TiWSi(1 0 0) surface (#62), film 10.0 angstroms in thickness; r2SCAN; density of states within about 0.2 eV of the Fermi level: 0.650 states/eV per atom
Cd2SnSiAs4 (I-4); HSE06; lattice constant a: 6.021 Å; lattice constant c: 11.50 Å; density: 5.348 g/cm³; mean distance to the nearest neighbour: 2.469 Å; shortest distance between two atoms: 2.364 Å